{"compound": "zinc oxide (ZnO)", "system": "Pb-on-Zn substitution (PbZn), charge 0, atom: O with 4 Zn at 1.98 to 2.00 Å, 3.3 Å from the defect", "method": "PBEsol ΔSCF on r²SCAN geometries", "remark": "such values missed their lab check", "binding-energy shift of the O 1s photoemission peak from its position in the defect-free material [eV]": 0.09}
{"compound": "ScAgGe", "space_group": "P-62m, No. 189", "system": "r²SCAN geometry", "method": "r²SCAN + SOC", "⟨vF⟩ [×10⁵ m/s]": 3.23}
{"compound": "4H-SiC", "space_group": "P63mc", "system": "P on C's site next to interstitial H, 4H polytype, charge +1, spin 1/2, on the hexagonal site of C, about Cs symmetry, nucleus: P with 1 H at 1.72 Å and 4 Si at 2.15 to 2.18 Å, part of the defect, 1.72 Å from the atom with the most spin", "method": "HSE06", "remark": "this charge is never the stable one; the isotropic part lacks core polarization", "weakest principal phosphorus-31 hyperfine coupling [MHz]": 102, "³¹P principal hyperfine coupling constant (intermediate in magnitude) [MHz]": 116, "³¹P principal hyperfine coupling constant (largest in magnitude) [MHz]": 167}
{"compound": "β-Si3N4(0001) surface with 6.0 NH2/nm² and 6.0 NH/nm²", "system": "reaction N-H* + ZnEt2 → N-ZnEt* + C2H6 (first ligand exchange), surface cell area 1.50 nm²", "method": "ωB97M-V//r²SCAN+rVV10", "remark": "not checked against measurements", "precursor-state adsorption energy before reaction (negative = bound) [eV]": -0.75, "overall reaction energy, from separated reactants to separated products [eV]": -0.96, "energy of the separated products relative to the separated reactants, at the best site found [eV]": -1.32, "reaction energy to the adsorbed product state, referenced to the separated reactants, before desorption [eV]": -1.23, "desorption energy E_des (gaseous product) [eV]": 0.27}
{"compound": "gas-phase reaction Ta(OEt)5 + HF → TaF(OEt)4 + EtOH", "method": "r²SCAN-D4//PBE0-D3(BJ)", "remark": "not checked against measurements", "reaction enthalpy change, ΔH_rxn (298 K) [kJ/mol]": -46.6}
{"compound": "pristine copper (111) substrate", "system": "Br atom (in BBr2; bonded to B, and to Cu of the surface) of reacted BBr3 (split into BBr2 (on Cu) and Br (on Cu)), surface coverage 1.14 nm⁻²", "method": "r²SCAN ΔSCF on r²SCAN+rVV10 geometries", "remark": "its lab check passed, but had no case like this; other products may be lower", "Fermi-referenced Br 3d5/2 XPS binding energy calibrated to a single measured peak [eV]": 69.26}
{"compound": "aqueous conversion of [Ta(C3H6NO3)(OH)4] (octahedral, singlet, ligand bound by 1 alcohol O and 1 carboxyl O, protonated at amine N) to [Ta(C3H5NO3)(OH)3(H2O)] (pentagonal bipyramidal, singlet, ligand bound by 1 alcohol O, 1 amine N and 1 carboxyl O)", "system": "balanced by liquid water; ligand, in any protonation state: L-serinate", "method": "r²SCAN-D4/SMD//B3LYP-D4 with no outer waters", "remark": "not checked against measurements", "ΔG⦵ at 25 °C [kJ/mol]": 15.5}
{"compound": "(2×1) phase of Cl-covered Si(001)", "system": "reaction SiH4(g) + Cl* → H* + SiH3Cl(g) (exchange with a surface group; the two bonds swap partners) at a surface Si atom, surface cell area 2.36 nm²", "method": "ωB97M-V//r²SCAN+rVV10 with a CCSD(T) cluster correction", "remark": "not checked against measurements", "precursor-state adsorption energy before reaction (negative = bound) [eV]": -0.15, "overall reaction energy, from separated reactants to separated products [eV]": -0.03, "reaction energy to the adsorbed product state, referenced to the separated reactants, before desorption [eV]": -0.08}
{"compound": "SiO2/Si(001) stack (structure 3)", "system": "Si atom (bonded to 2 O at 1.64 to 1.65 Å and 2 Si at 2.32 to 2.34 Å; 0.7 Å from the defect's centre; 0.9 Å into the Si from the interface) at a regular Si-Si bond with added H (charge 0; spin moment 1 μB; 0.5 Å into the Si from the interface) in a stack", "method": "PBEsol ΔSCF on HSE06 geometries", "remark": "atoms' shifts narrowly missed their lab check; one small model of the interface; the passivant doesn't stay bonded at the defect; the named bond stays whole, and another breaks; the frozen core made Si's shifts 12% too large in test molecules", "initial-state contribution to the Si 2p core-level shift relative to the mean line position inside the defect-free Si [eV]": 0.90, "Si 2p BE shift due to core-hole screening, relative to the mean line inside the Si in the absence of the defect [eV]": 0.67}
{"compound": "amorphous In-Zn oxide (In:Zn = 1:5)", "system": "O atom (bonded to 3 Zn; to 4 Zn without the defect; 3.42 Å from the defect) at interstitial H (charge -1; as H on metal; nearest metals Zn at 1.7 Å, Zn at 1.9 Å, In at 2.5 Å, Zn at 2.6 Å and Zn at 2.7 Å)", "method": "HSE06 on r²SCAN geometries", "remark": "such values missed their lab check; a learned potential made the glass; usually not the lowest form at this charge; the sign means little, as η is near 1", "¹⁷O QCC (C_Q) [MHz]": 3.62}
{"compound": "amorphous indium gallium zinc oxide with an atomic ratio of In:Ga:Zn = 4:2:3", "system": "O atom (bonded to 1 In, 1 Ga and 1 Zn at 1.83 to 2.10 Å) (the higher in coupling of 2 such), pristine structure from quench run 6", "method": "r²SCAN with semicore states", "remark": "such values missed their lab check; a learned potential made the glass", "¹⁷O QCC (C_Q) [MHz]": 5.25}
{"compound": "slab model of the orthorhombic Pca21 HfO2 (101) surface (free-standing, 8 cation layers)", "system": "polar axis: c, biaxial strain: -1.5%, adsorbates per 35 Å² cell: 1 OH⁻ (positive face) + 1 H⁺ (negative face)", "method": "r²SCAN+rVV10", "remark": "not checked against measurements; sensitive to the arrangement of H; the k-mesh can miss a band edge", "ionisation energy of the positively polarised face [eV]": 6.17, "ionization potential of the negatively polarized surface [eV]": 6.05, "electron affinity (EA) on the face with positive polarisation charge [eV]": 1.76, "χ (P⁻ surface) [eV]": 1.64, "calculated bandgap (counting any surface states) [eV]": 4.41}
{"compound": "single W adatom on freestanding graphene with one C vacancy, lattice expanded 4% in both in-plane directions", "method": "RPBE on r²SCAN+rVV10 geometries", "remark": "the same calculation in r2SCAN+rVV10 missed its lab check", "E_bind at the most favourable binding site, free-atom reference, positive when bound [eV]": 8.81, "saddle-point energy for permeation relative to the free atom [eV]": -5.88, "energy relative to an adatom on the pristine sheet at its deepest site [eV]": -8.51, "ETS for penetration vs. adatom on the pristine sheet [eV]": -5.58}
{"compound": "InGaZnO4", "space_group": "P2/m", "system": "Ag on Ga's site, with its cations ordered, in its lowest form at each charge", "method": "HSE06", "remark": "the supercell may bias an open shell's anisotropy; not checked against measurements", "strain derivative of the defect formation energy, dE_f/dε, for biaxial tension in the (001) plane, q = -1, EF at the VBM [meV/%]": -189, "rate of change of formation energy with axial tensile strain, stress applied along [100] only, charge -1, electron chemical potential at the valence band maximum [meV/%]": -35}
{"compound": "H-terminated GaN(0001)", "system": "reaction GaCl(g) → GaCl* (adsorption of a growth species), H-covered to 0.75 monolayer, 1.05 nm² periodic surface cell", "method": "rev-vdW-DF2//r²SCAN+rVV10", "remark": "not checked against measurements", "adsorption energy (negative values indicate binding) [eV]": -1.60}
{"compound": "gas-phase reaction GaMe2(Me-amd) → GaMe(Me-amd) + Me", "system": "Me-amd: N,N'-dimethylacetamidinato", "method": "PBE0-D3(BJ)", "remark": "not checked against measurements", "BDE at 298 K [kJ/mol]": 315.5, "molar reaction entropy Δ_rS_m at 298 K and 1 bar [J/(mol K)]": 162}